Computed values

HSE06 on r2SCAN geometries run on InGaZnO4 in the amorphous phase, In atom (bonded to 4 O; 3.32 Å from the defect) at an O vacancy (charge 0; the missing O was bonded to 2 Ga and 1 Zn; nearest metals Ga at 1.6 Å, Zn at 1.6 Å, Ga at 1.7 Å, Zn at 3.1 Å and In at 3.3 Å) (remark: such values missed their lab check, which had only other elements; a learned potential made the glass) finished: quadrupole coupling C_Q of ¹¹⁵In = 182 MHz